The vacancy–Ca complex (VN–CaAl) in aluminum nitride (AlN) (charge +1, spin 1/2, about Cs symmetry, nucleus: Al with 3 N at 1.82 to 1.84 Å, 3.75 Å from the atom with the most spin) was studied in PBEsol on HSE06 geometries (remark: the isotropic part lacks core polarization), where its isotropic component of the aluminum-27 hyperfine interaction equals -2.26 MHz and its ²⁷Al dipolar hyperfine coupling b (A_∥ = a_iso + 2b) equals 2.54 MHz.